Simulation summary

According to r2SCAN, Ca4Hg3Bi (I4/mmm) has an incompressibility of 40 GPa. According to r2SCAN, LiYW2O8 (P2/c) has a shear modulus μ of 38 GPa and an E of 100 GPa.